When a zinc telluride(11-20) slab [P6422, hexagonal] (9.2 Å film) is calculated with DFT-HSE06, the EA is 3.87 eV. As measured, ZnTe (F-43m) has an electron affinity of 3.5 eV (approximate value). When a hcp elemental barium(10-10) slab [P63/mmc, hexagonal] (7.5 Å film) is calculated with DFT-PBEsol, the average distance from each atom to its closest neighbor is 4.224 Å, the separation of the film's two opposite outermost atomic planes is 4.939 Å and the minimum distance between any two atoms is 4.224 Å. We ran DFT-HSE06 on Cr2ZnN [Cmcm, orthorhombic] and found that its calculated energy gap is 0.00 eV. When ordered AlP0.875As0.125 [Pm, monoclinic] is calculated with DFT-HSE06, the calculated widest gap in the density of states around EF is 2.082 eV and the calculated ε(lowest unoccupied) − ε(highest occupied) is 2.082 eV. When Si substituting for Fe (site 1 of 3) in FeGa [R-3m] (1 in 13) is calculated with PBEsol+DMFT, the largest paramagnetic-state d-shell local moment at long times is 1.267 μB and the instantaneous d-shell moment (maximum over sites) is 2.065 μB. We ran WC on Cs6AgAuO2 [P-6m2, hexagonal] (remark: doubtful: it includes the strain energy of another functional's geometry) and found that its alloy formation enthalpy from the P63/mmc parent compounds Cs3AuO and Cs3AgO is 1.037 meV atom⁻¹. When full-Heusler Co2FeAl is calculated with PBEsol+DMFT, the largest paramagnetic-state d-shell local moment at long times is 2.563 μB and the instantaneous d-shell moment (maximum over sites) is 2.776 μB. We ran DFT-PBEsol on a rock-salt neptunium monotelluride(110) slab (10.8 Å film) and found that its γ_surf is 1.03 J m⁻². When an indium orthotantalate(001) slab [C2/m, monoclinic] (6.6 Å film) is calculated with HSEsol, the calculated energy gap is 3.58 eV. We ran DFT-HSE06 on the (010) surface of In2Al3P4Sb [Cm] (4.1 Å film) and found that its calculated energy gap is 2.61 eV. We ran r²SCAN-L on rock-salt tantalum(IV) carbide and found that its electronic density of states near the Fermi level (within about 0.4 eV) is 0.313 states/eV per atom. When Cs3AgO [P63/mmc, hexagonal] is calculated with DFT (LDA) (remark: doubtful: it includes the strain energy of another functional's geometry), the E_f is -0.68 eV per atom. When a (001) film of BaMgS2 (about 9 Å thick (on the ordered crystal's own axes)) is calculated with DFT-PBEsol, the IP is 4.40 eV. We ran DFT-r2SCAN on a Sc4WRu5(110) slab [P4/mmm, tetragonal] (8.9 Å film) and found that its γ_surf is 2.19 J m⁻². We ran HSE06+D3(BJ) on Sb6SSe3Te5 [P1, triclinic] and found that its calculated widest gap in the density of states around EF is 0.435 eV and its calculated ε(lowest unoccupied) − ε(highest occupied) is 0.435 eV. When Nb4Co5Ni3 [Pm, monoclinic] is calculated with DFT-r2SCAN (remark: doubtful: it includes the strain energy of another functional's geometry), the E_f is -0.06 eV per atom. We ran DFT-r2SCAN on a neutral missing Cu atom (v_{Cu}) (next to 2 Co, 3 Cu and 7 Ni) in CoNi4Cu3 [P2/m, monoclinic] (32-atom cell, from the pure elements) and found that its defect formation energy is 1.40 eV. We ran HSE12s on Sn on the Ge site (Sn_{Ge}) in A15-type V3Ge (1 in 8) and found that its electronic density of states near the Fermi level (within about 0.4 eV) is 0.811 states/eV per atom. We ran DFT-PBEsol on a B2PSb(11-20) slab [R3m, rhombohedral] (8.6 Å film) and found that its EA is 4.81 eV. When the (001) surface of Mg2Ir3Zn6 [C2/m] (9.5 Å film) is calculated with MS1 (remark: doubtful: it includes the strain energy of another functional's geometry), the γ_surf is 1.56 J m⁻². We ran DFT-r2SCAN on Se on the O site (Se_{O}) (4-fold site) in Bi3InO6 [R-3, rhombohedral] (1 in 24) and found that its mean distance between the dopant and its 4 nearest neighbours is 2.894 Å and its change in cell volume per atom is 3.261 %. We ran rVV10 on Sb substituting for S in AsS [C2/m] (1 in 24) and found that its electronic density of states near the Fermi level (within about 0.4 eV) is 0.121 states/eV per atom. When Li on the Zn site (Li_{Zn}) (site 5 of 8) in ordered ZnSe0.125Te0.875 [P3m1, trigonal] (1 in 24) is calculated with DFT-HSE06, the calculated widest gap in the density of states around EF is 1.696 eV and the calculated ε(lowest unoccupied) − ε(highest occupied) is 0.000 eV. When chromium(IV) oxide [Pnma, orthorhombic] is calculated with rMGGAC, the electronic density of states near the Fermi level (within about 0.4 eV) is 0.333 states/eV per atom, the spin polarization near the Fermi level is 99.99 % and the largest local spin magnetic moment μ_spin is 2.282 μB.